Simulation summary

Q: What does r²SCAN+rVV10 give for a neutral Te vacancy defect in GaSr₂BaNaSbAsTe₂ (No. 14)?
A: The net magnetic moment of the vacancy supercell relative to the pristine supercell is 0.00 Bohr magnetons.

Task: estimate the r2SCAN result for a neutral O vacancy defect in MgSiO₃ post-perovskite.
Answer: net magnetic moment of the vacancy supercell relative to the pristine supercell 0.00 Bohr magnetons

Q: What does r²SCAN+U give for a neutral Ni vacancy in Ni7MnO8 (Fm-3m)?
A: The net magnetic moment of the vacancy supercell relative to the pristine supercell is -4 Bohr magnetons.

Task: estimate the r2SCAN result for a neutral Cu vacancy in HfCuAu (P4/nmm).
Answer: net magnetic moment of the vacancy supercell relative to the pristine supercell -0.16 Bohr magnetons

Task: estimate the r2SCAN result for a neutral O vacancy defect in manganese tantalum oxide (Mn₃Ta₇O₂₀) (No. 65).
Answer: net magnetic moment of the vacancy supercell relative to the pristine supercell 1.86 Bohr magnetons

Q: What does r2SCAN give for a neutral Ag vacancy in Ag4HgGe2S7 (Cc)?
A: The net magnetic moment of the vacancy supercell relative to the pristine supercell is 0.00 Bohr magnetons.

Task: estimate the r2SCAN result for a neutral Al vacancy in HfAl8C7 (R-3m).
Answer: net magnetic moment of the vacancy supercell relative to the pristine supercell 0.00 Bohr magnetons

Q: What does r2SCAN give for a neutral N vacancy defect in Be₁₃C₅N₂ (No. 58)?
A: The net magnetic moment of the vacancy supercell relative to the pristine supercell is 0.00 Bohr magnetons.